First-principles data

ZnTe (+1% biaxial strain parallel to (111)) was studied in HSE06@PBE, where its calculated direct gap Eg,dir equals 2.059 eV. Measurements on unstrained ZnTe (cubic, F-43m) find a band gap of 2.26 eV (300 K).
Within PET-OMat-S (machine-learned potential), AgAl (P63/mmc, No. 194) is found to have an elastic stiffness coefficient c44 of 30.10 GPa, a Poisson's ratio (Hill) of 0.356, a longitudinal sound speed in the polycrystalline material of 4.299 km/s, an aggregate shear-wave velocity VS of 2.030 km/s and an elastic-constant Debye temperature TD of 265.2 K.